Computed values

| Formula | Symmetry | Theory | Result |
|---|---|---|---|
| hexagonal Pd2Ge | P-62m | r²SCAN | states at the Fermi level per eV per atom of its element (Pd 4d) 0.13; states at the Fermi level per eV per atom of its element (Ge 4s) 0.053; states at the Fermi level per eV per atom of its element (Ge 4p) 0.26 |
| LaRh2Sn4 | No. 62 | r²SCAN | states at the Fermi level per eV per atom of its element (La 5d) 0.37; states at the Fermi level per eV per atom of its element (La 4f) 0.077; states at the Fermi level per eV per atom of its element (Rh 4d) 0.32; states at the Fermi level per eV per atom of its element (Sn 5s) 0.053; states at the Fermi level per eV per atom of its element (Sn 5p) 0.20 |
| Mg5Au3 | No. 193 | r²SCAN | states at the Fermi level per eV per atom of its element (Au 5d) 0.036 |
| Ca2IrAuN | P4/mmm | r²SCAN | states at the Fermi level per eV per atom of its element (Ca 3d) 0.30; states at the Fermi level per eV per atom of its element (Ir 5d) 0.37; states at the Fermi level per eV per atom of its element (Au 5d) 0.033; states at the Fermi level per eV per atom of its element (N 2p) 0.20 |
| Ti2GaSi3 | No. 38 | r²SCAN | states at the Fermi level per eV per atom of its element (Ti 3d) 0.70; states at the Fermi level per eV per atom of its element (Ga 4s) 0.017; states at the Fermi level per eV per atom of its element (Ga 4p) 0.11; states at the Fermi level per eV per atom of its element (Si 3p) 0.079 |
| CaPd4P2 | No. 136 | r²SCAN | states at the Fermi level per eV per atom of its element (Ca 3d) 0.31; states at the Fermi level per eV per atom of its element (Pd 4d) 0.43; states at the Fermi level per eV per atom of its element (P 3p) 0.64 |
| V2W | P-3m1 | r²SCAN | states at the Fermi level per eV per atom of its element (V 3d) 1.26; states at the Fermi level per eV per atom of its element (W 5d) 0.41 |
| PdIn6Sb2 | No. 189 | r2SCAN+rVV10 | states at the Fermi level per eV per atom of its element (Pd 4d) 0.17; states at the Fermi level per eV per atom of its element (In 5s) 0.15; states at the Fermi level per eV per atom of its element (In 5p) 0.21; states at the Fermi level per eV per atom of its element (Sb 5s) 0.062; states at the Fermi level per eV per atom of its element (Sb 5p) 0.30 |
| BaAu3Ga4 | No. 123 | r²SCAN | states at the Fermi level per eV per atom of its element (Ba 5d) 0.44; states at the Fermi level per eV per atom of its element (Au 5d) 0.080; states at the Fermi level per eV per atom of its element (Ga 4s) 0.072; states at the Fermi level per eV per atom of its element (Ga 4p) 0.38 |
| La2RuAl3 | No. 194 | r²SCAN | states at the Fermi level per eV per atom of its element (La 5d) 0.27; states at the Fermi level per eV per atom of its element (La 4f) 0.048; states at the Fermi level per eV per atom of its element (Ru 4d) 0.41; states at the Fermi level per eV per atom of its element (Al 3p) 0.17 |
| lanthanum diselenide | No. 129 | r2SCAN+rVV10 | states at the Fermi level per eV per atom of its element (La 5d) 0.031; states at the Fermi level per eV per atom of its element (La 4f) 0.024; states at the Fermi level per eV per atom of its element (Se 4p) 0.19 |
| AgGaAl2 | No. 166 | r²SCAN | states at the Fermi level per eV per atom of its element (Ag 4d) 0.057; states at the Fermi level per eV per atom of its element (Ga 4s) 0.090; states at the Fermi level per eV per atom of its element (Ga 4p) 0.26; states at the Fermi level per eV per atom of its element (Al 3p) 0.20 |